Calculated properties

crystal & space group & case & method & r2SCAN Ziman electron-phonon resistivity at 77 K, SOC-corrected where applicable [μΩ-cm] \\
\hline
ThPd5Ag2 & I4/mmm & - & the Boltzmann equation for a metal (r²SCAN, scaled by Ziman's formula, with PBEsol's spin-orbit correction) & 3.14 \\
tetragonal lanthanum tin selenide La$_{4}$SnSe$_{3}$ & I4/mmm & - & the Boltzmann equation for a metal (r²SCAN, scaled by Ziman's formula, with PBEsol's spin-orbit correction) & 5.61 \\
trigonal RuIr$_{2}$ intermetallic & P$\bar{3}$m1 & - & the Boltzmann equation for a metal (r²SCAN, scaled by Ziman's formula, with PBEsol's spin-orbit correction) & 1.10 \\
Sc2BiSe & R-3m & - & the Boltzmann equation for a metal (r²SCAN, scaled by Ziman's formula, with PBEsol's spin-orbit correction) & 7.84 \\
orthorhombic yttrium tin selenide Y$_{2}$SnSe & Cmcm & - & the Boltzmann equation for a metal (r²SCAN, scaled by Ziman's formula, with PBEsol's spin-orbit correction) & 12.19 \\
orthorhombic hafnium zirconium gallium nitride Hf$_{2}$ZrGaN & Cmcm & - & the Boltzmann equation for a metal (r²SCAN, scaled by Ziman's formula, with PBEsol's spin-orbit correction) & 4.54 \\
cubic thorium ruthenium carbide ThRu$_{3}$C & Pm$\bar{3}$m & - & the Boltzmann equation for a metal (r²SCAN, scaled by Ziman's formula, with PBEsol's spin-orbit correction) & 1.97 \\
monoclinic hafnium zirconium carbide HfZrC & C2/m & - & the Boltzmann equation for a metal (r²SCAN, scaled by Ziman's formula, with PBEsol's spin-orbit correction) & 4.25 \\
omega-WB$_{2}$ & - & - & the Boltzmann equation for a metal (r²SCAN, scaled by Ziman's formula, with PBEsol's spin-orbit correction) & 1.39 \\
Cu4Au5 & I4/mmm & - & the Boltzmann equation for a metal (r²SCAN, scaled by Ziman's formula, with PBEsol's spin-orbit correction) & 1.24 \\
rhombohedral ScTiNi$_{2}$Sn$_{2}$ intermetallic & R3m & - & the Boltzmann equation for a metal (r²SCAN, scaled by Ziman's formula, with PBEsol's spin-orbit correction) & 6.69 \\
TaNi5Zn2 & P4/mmm & spin-orbit: if heavy & the Boltzmann equation for a metal (r²SCAN, scaled by Ziman's formula, with PBEsol's spin-orbit correction) & 7.06 \\
monoclinic Ta$_{6}$Mo intermetallic & C2/m & - & the Boltzmann equation for a metal (r²SCAN, scaled by Ziman's formula, with PBEsol's spin-orbit correction) & 3.96 \\
PaN & Fm-3m & - & the Boltzmann equation for a metal (r²SCAN, scaled by Ziman's formula, with PBEsol's spin-orbit correction) & 0.71 \\
tetragonal Sc$_{2}$GaSn$_{3}$ intermetallic & I4$_{1}$/amd & - & the Boltzmann equation for a metal (r²SCAN, scaled by Ziman's formula, with PBEsol's spin-orbit correction) & 4.94 \\
orthorhombic HfTa$_{5}$Nb$_{6}$ intermetallic & Immm & - & the Boltzmann equation for a metal (r²SCAN, scaled by Ziman's formula, with PBEsol's spin-orbit correction) & 7.47 \\